DFT results

compound, system, method, remark, result
binding equilibrium C6H5O7³⁻ + [Mg(H2O)6]²⁺ ⇄ [Mg(C6H5O7)(H2O)3]⁻ + 3 H2O (aqueous), "ligand, in any protonation state: citrate", r2SCAN-D4/SMD//B3LYP-D4 with no outer waters, the same calculation in ωB97M-V/SMD missed its lab check; the method's mean absolute error on like measurements is 8.8 log units, log10 of the binding constant at 25 °C 17.5
ligand substitution [Al(H2O)6]³⁺ + C6H5O3⁻ → [Al(C6H5O3)(H2O)4]²⁺ + 2 H2O in water, "ligand, in any protonation state: maltolate", ωB97M-V/SMD//B3LYP-D4 with no outer waters, this method missed its lab check; the method's mean absolute error on like measurements is 8.1 log units, log10 of the binding constant at 25 °C 25.5; standard Gibbs energy of reaction at 25 °C -145.3 kJ/mol
the aqueous equilibrium [Au(H2O)2]⁺ + SO3²⁻ ⇌ [Au(SO3)(H2O)]⁻ + H2O, "ligand, in any protonation state: sulfite", ωB97M-V/SMD//B3LYP-D4 with 12 explicit outer waters plus a DLPNO-CCSD(T) correction found without them, the same calculation in ωB97M-V/SMD missed its lab check; the method's mean absolute error on like measurements is 2.3 log units, log10 of the binding constant at 25 °C 23.0
solution equilibrium [Ga(C2H8N2)(H2O)4]^3+ + C2H8N2 <=> [Ga(C2H8N2)2(H2O)2]^3+ + 2 H2O with water as the solvent, "ligand, in any protonation state: ethylenediamine", DLPNO-CCSD(T)/CBS//B3LYP-D4 plus ωB97M-V/SMD solvation with no outer waters, the same calculation in ωB97M-V/SMD missed its lab check; the method's mean absolute error on like measurements is 9.5 log units, log10 of the binding constant at 25 °C 17.3